At the r²SCAN level, tetragonal V$_{2}$ZrH$_{4}$ [#88] shows an E$_{f}$ of -0.37 eV per atom. At the r²SCAN level, tetragonal SiP$_{2}$ [#113] shows an E$_{f}$ of -0.13 eV per atom. According to r²SCAN, HoHf3TaC5 [R3m] has an E$_{f}$ of -0.89 eV per atom. At the r2SCAN+rVV10 level, orthorhombic SnIBr [#62] shows an E$_{f}$ of -0.67 eV per atom.